Simulation summary

Calculations on the (Mg_Ti + H_i) complex in anatase titania (0 charge state, S = 1/2, symmetry close to Cs) with DD-PBE0 on HSE06 geometries (remark: this charge is never the stable one) yield a net spin on all the H atoms of 0.00 electrons, a net spin on all the Mg atoms of 0.00 electrons, a net spin on all the O atoms of 1.06 electrons and a net spin on all the Ti atoms of -0.06 electrons. Calculations on Sn on Si's site next to Zn on Si's site in diamond cubic Si (Fd-3m) (net spin 1 μB at charge -1 and 0 μB at charge -2) with DD-r2SCAN (remark: such values missed their lab check) yield a relaxation energy (charge -1, from the geometry of charge -2) of 0.13 eV, a Huang Rhys factor (charge -1, from the geometry of charge -2) of 5.7, an effective phonon energy (charge -1, along the -1/-2 configuration coordinate) of 23 meV, a relaxation energy (charge -2, from the geometry of charge -1) of 0.14 eV, a Huang Rhys factor (charge -2, from the geometry of charge -1) of 5.6 and an effective phonon energy (charge -2, along the -1/-2 configuration coordinate) of 24 meV. With HSE06, we obtain for a Si dangling bond (backed by three Si, a centre of the Pb family) with added F near the interface of Si(001)/SiO2 interface, model 2 (in the silicon, 1.1 Å away from interface 1) (remark: one site in one model; shallow levels aren't counted; a lower structure may be missing) a stable charge across the gap of Si of 0.00 e. Calculations on interstitial K in Al2SbAs (P-4m2) (an ordered alloy, with the pure elements as reservoirs) with rev-vdW-DF2 with HSE06 band edges (remark: a lower state may be missing; not checked against measurements) yield a formation energy with Fermi level in mid gap of 1.50 eV and a most stable charge with Fermi level in mid gap of 1 e. Calculations on the recoil ejection of HfCl2 from the surface of amorphous HfO2 with 6.7 OH per nm², then modified (added HCl: 5.0 per nm²) (kick along the outward normal to the group HfCl2 as a whole, which has 4 Hf-O and 1 Hf-Cl bonds to the surface and whose Hf lies 1.85 Å below the highest atom, 1.19 nm² cell at 0 K, one trajectory after a recoil of 7.127 eV, the departing fragment being the kicked atoms with any ligands that hung on them, less any that have broken away) with r2SCAN molecular dynamics (remark: may be off, as the trajectory didn't conserve energy well; a learned potential made the glass) yield a magnetic moment within the departing fragment's atomic spheres (at 23.8 fs) of 0.00 μB, a magnetic moment within the departing fragment's atomic spheres (at 52.3 fs) of 0.00 μB, a magnetic moment within the departing fragment's atomic spheres (at 94.3 fs) of 0.00 μB, a magnetic moment within the departing fragment's atomic spheres (at 158.8 fs) of 0.00 μB, a magnetic moment within the departing fragment's atomic spheres (at 229.3 fs) of 0.00 μB and a magnetic moment within the departing fragment's atomic spheres (at 307.3 fs) of 0.00 μB. With r2SCAN+rVV10, we obtain for a single Ni adatom on 3% biaxially tensile-strained Pt(111) (remark: not checked against measurements; the slab's magnetism may be an artefact) a hopping diffusion barrier in the easiest direction of 0.238 eV. Calculations on a Ga atom (bonded to 4 O at 1.84 to 1.86 Å) (the higher in coupling of 2 such) in Ga2O3 (amorphous) (quenched, defect-free, sample ID 7) with HSE06 on r2SCAN geometries (remark: such values missed their lab check; a learned potential made the glass) yield a quadrupole coupling C_Q of ⁷¹Ga of 11.5 MHz. Calculations on an O atom (bonded to 1 In, 1 Ga and 1 Zn at 1.86 to 2.14 Å) in a-In–Ga–Zn–O with cation ratio In:Ga:Zn = 2:1:2 (quenched, defect-free, sample ID 5) with r2SCAN (remark: such values missed their lab check; a learned potential made the glass) yield a quadrupole coupling C_Q of ¹⁷O of 5.23 MHz and a field-gradient asymmetry η of 0.23. Calculations on an O atom (bonded to 1 In and 3 Zn; 3.04 Å from the defect) at an O vacancy with one H 2.7 Å away (charge -1; as H on metal; the missing O was bonded to 4 Zn; the metals nearest to the vacant site are Zn at 1.6 Å, Zn at 1.7 Å, Zn at 1.7 Å, Zn at 2.8 Å and Zn at 3.1 Å) in a-In-Zn-O (cation ratio In:Zn = 1:5) with HSE06 on r2SCAN geometries (remark: such values missed their lab check; a learned potential made the glass; metals trap two of the electrons, and in HSE06 such forms are almost never as stable as charge +1) yield a quadrupole coupling C_Q of ¹⁷O of 2.74 MHz. Calculations on the etch step *RuO + *F → RuOF(g) (the Ru is an adatom, and takes F from the terrace) on Ru(10-10) with 1.1×10¹⁴ cm⁻² F adsorbed on the terrace (simulation cell with a 0.92 nm² cross-section parallel to the surface) with rev-vdW-DF2//r2SCAN+rVV10 (remark: not checked against measurements; its electronic state is in doubt; r2SCAN+rVV10's magnetism here may be an artefact; the product is barely a minimum) yield a reverse barrier (from the adsorbed products) of -0.03 eV. With r2SCAN, we obtain for the (Cl_C + Sc_Si) complex in 4H-silicon carbide (4H polytype, charge +2, on the C site with 4 Si at 1.89 Å and the Si site with 4 C at 1.88 to 1.89 Å, atom: C with 3 Si at 1.82 to 1.86 Å and 1 Sc at 2.06 Å, 2.1 Å from the defect) a Bader charge of C (ground state) of -2.60 e and a change in the Bader charge of C (from the perfect crystal) of 0.13 e. With rev-vdW-DF2//r2SCAN+rVV10, we obtain for the reaction NH2N(CH3)2(g) → NH2* + N(CH3)2* (dissociative adsorption; NH2 goes to the N rest atom and N(CH3)2 to the Ga adatom) at an adatom and the nearest rest atom (bare Ga and bare N) on Ga-adatom-stabilized clean GaN(000-1)-(2×2) surface (cell cross-section 1.05 nm² parallel to the surface) (remark: not checked against measurements) an adsorption energy before reaction (negative if bound) of -1.80 eV and a reaction energy (from the separated reactants to the product) of -2.35 eV. Calculations on the fragmentation of surface-bound Mo(HCl)(NH) into surface-bound Mo(NH) and HCl on the (001) face of beta-Mo2N terminated by molybdenum and nitrogen with rev-vdW-DF2 yield a Mo-Cl distance in the transition state (breaking bond) of 3.16 Å, a magnitude of the transition state's imaginary frequency (rigid slab) of 79 cm-1, a net Bader charge on the adsorbate in the transition state of -0.42 e and a zero-point correction to the forward barrier of -0.01 eV. Calculations on one impact of a neutral 25 eV Ar atom on adsorbate-free amorphous Al2O3 (at normal incidence, aim 0.1 Å from the highest Al, passing 0.10 Å from Al 0.5 Å beneath the top and 1.69 Å from O at the top, slab at T = 0 K, depths relative to the highest host atom (positive below, negative above)) with r2SCAN molecular dynamics (remark: one trajectory, not a mean; a learned potential made the glass) yield a kinetic energy of the projectile (at 56 fs) of 1.28 eV, a kinetic energy of the projectile (at 81.4 fs) of 1.37 eV, a kinetic energy of the projectile (at 106.4 fs) of 1.37 eV and a kinetic energy of the projectile (at 131.2 fs) of 1.36 eV. Calculations on an O vacancy (charge 0; 2.5 Å into the monoclinic HfO2 from the interface; nearest its centre are Hf at 2.0 Å, Hf at 2.2 Å and Hf at 2.2 Å) in a stack of layer of (001)-oriented m-HfO2 with an amorphous SiO2 underlayer with PBEsol on HSE06 geometries (remark: atoms' shifts narrowly missed their lab check; one small model of the interface) yield an initial-state O 1s binding-energy shift caused by the defect (one atom 3.7 Å from the defect's centre, the higher in value of 2 sorts there) of 0.06 eV and an initial-state O 1s binding-energy shift caused by the defect (one atom 3.8 Å from the defect's centre) of -0.01 eV. Calculations on layered hexagonal AlN, held flat, with Hf substituted on 6.25% of cation sites and 2.08% of cation sites left vacant for charge compensation (epitaxially strained to the (0001) plane of the wurtzite phase at +3% biaxial strain, single Al44Hf3N48 SQS) with r2SCAN+rVV10 (remark: not checked against measurements) yield a lattice constant a of 3.233 Å and a lattice constant c of 4.322 Å. With r2SCAN+rVV10, we obtain for the etch step (*Ge)SiF3 + H2O(g) → *GeH + SiF3(OH)(g) (H2O breaking the last Si-Ge back bond) on Ge(111) surface with each topmost Ge atom bonded to one H atom (computational cell spanning 1.25 nm² in the surface plane) a length of the new Ge-H bond in the product of 1.54 Å. Calculations on gaseous ZnCl2(NHMe2) (name: dichloro(dimethylamine)zinc) with binary-encounter-Bethe (BEB) theory on G0W0 levels//ωB97X-D3(BJ) (remark: not checked against measurements) yield a total electron-impact ionization cross section at 100 eV of 17.3 Å², a total electron-impact ionization cross section at 200 eV of 14.2 Å², a total electron-impact ionization cross section at 500 eV of 8.73 Å² and a total electron-impact ionization cross section at 1000 eV of 5.44 Å². With RPBE//r2SCAN+rVV10, we obtain for H-covered cubic TaN(100) at a coverage of 5.2 H atoms/nm², starting from the clean surface (simulation cell with a 0.77 nm² cross-section parallel to the surface) (remark: r2SCAN+rVV10's magnetism here may be an artefact; the slab may be too thin; the starting surface has a lower form) a work function of 4.93 eV and a change in work function from the unmodified surface of 1.99 eV. With r2SCAN, we obtain for B on C's site next to a vacancy of C in C (Fd-3m) (net spin 2 μB at charge -1 and 1 μB at charge -2) (remark: the pair isn't bound at some charges) a mass-weighted displacement ΔQ between the charge states (-1/-2) of 0.57 amu^½ Å and a largest displacement of an atom between the charge states (-1/-2) of 0.11 Å. Calculations on a wurtzite Al0.75Y0.25N(0001) film sandwiched between two W(110) electrodes under short-circuit boundary conditions (film of 8 cation monolayers, minority cations ordered in zigzag chains, bcc W strained in-plane to the film, single-domain) with spin-polarized r2SCAN+rVV10 on geometries relaxed without spin (remark: the same calculation in r2SCAN+rVV10 missed its lab check; the electrode is strained by up to 5.4%; an interface reacted; includes any change in the interface's bonding) yield a change in the electron barrier on polarization switching (pointing away from the electrode minus toward it) of -0.85 eV. With PBEsol on r2SCAN+rVV10 geometries, we obtain for an MFM capacitor at V = 0 (film: Pca21 Hf0.5Zr0.5O2 (001), both electrodes: W (110)) (8 cation planes thick, ordered alloy, bcc W strained to fit the film, abrupt single-domain model, polarization counted from cubic fluorite, with Nb in place of all the outermost cations and 1/2 O added for each outermost cation at its top interface, at the bottom electrode) (remark: the same calculation in r2SCAN+rVV10 missed its lab check; includes any change in the interface's bonding) a change in the electron barrier on polarization switching (pointing away from the electrode minus toward it) of -0.47 eV. With r2SCAN, we obtain for an O atom (bonded to 3 In and 1 Ga; 3.30 Å from the defect) at an O vacancy with two H 2.1 and 4.1 Å away (charge +2; as one H on metal and a hydroxyl; the missing O was bonded to 1 In and 2 Ga; the metals nearest to the vacant site are Ga at 2.4 Å, In at 2.5 Å, Ga at 2.6 Å, In at 3.2 Å and In at 3.3 Å) in a-In–Ga–Zn–O with cation ratio In:Ga:Zn = 3:2:1 (remark: such values missed their lab check; a learned potential made the glass) a quadrupole coupling C_Q of ¹⁷O of -2.44 MHz and a field-gradient asymmetry η of 0.56. With PW6B95-D3(BJ)//ωB97X-D3(BJ), we obtain for the homogeneous gas reaction in which WO2Cl2 and SiH2I2 swap ligands to yield WO2ClI and SiH2ClI (remark: not checked against measurements) an activation enthalpy at 298 K (from separated reactants, singlet path) of 82.3 kJ/mol.